Calculated properties

* gaseous SbF2Br, name: bromodifluoroantimony: binary-encounter-Bethe (BEB) theory on G0W0 levels//ωB97X-D3(BJ) (remark: not checked against measurements) electron energy at the peak of the ionisation cross section 78 eV
* gaseous AlMe(iPr), name: isopropyl(methyl)aluminium: binary-encounter-Bethe (BEB) theory on G0W0 levels//ωB97X-D3(BJ) (remark: not checked against measurements) electron energy at the peak of the ionisation cross section 65 eV
* gaseous Ga(allyl), name: (allyl)gallium: binary-encounter-Bethe (BEB) theory on G0W0 levels//ωB97X-D3(BJ) (remark: not checked against measurements) electron energy at the peak of the ionisation cross section 68 eV
* gaseous In(CH2tBu)Cl2, name: dichloro(neopentyl)indium: binary-encounter-Bethe (BEB) theory on G0W0 levels//ωB97X-D3(BJ) (remark: not checked against measurements) electron energy at the peak of the ionisation cross section 72 eV
* gaseous GaCl2(OH2), name: aquadichlorogallium: binary-encounter-Bethe (BEB) theory on G0W0 levels//ωB97X-D3(BJ) (remark: not checked against measurements) electron energy at the peak of the ionisation cross section 72 eV
* gaseous Si(NH2)2, name: diamidosilicon: binary-encounter-Bethe (BEB) theory on G0W0 levels//ωB97X-D3(BJ) (remark: not checked against measurements) electron energy at the peak of the ionisation cross section 68 eV
* gaseous BCl2(OEt), name: dichloro(ethoxy)borane: binary-encounter-Bethe (BEB) theory on G0W0 levels//ωB97X-D3(BJ) (remark: not checked against measurements) electron energy at the peak of the ionisation cross section 76 eV
* gaseous BCl3(NCMe), name: (acetonitrile)trichloroboron: binary-encounter-Bethe (BEB) theory on G0W0 levels//ωB97X-D3(BJ) (remark: not checked against measurements) electron energy at the peak of the ionisation cross section 70 eV
* gaseous SiHMe(OEt), name: ethoxohydrido(methyl)silicon: binary-encounter-Bethe (BEB) theory on G0W0 levels//ωB97X-D3(BJ) (remark: not checked against measurements) electron energy at the peak of the ionisation cross section 72 eV
* gaseous SiH2I2, name: diiodosilane: binary-encounter-Bethe (BEB) theory on G0W0 levels//ωB97X-D3(BJ) (remark: not checked against measurements) electron energy at the peak of the ionisation cross section 54 eV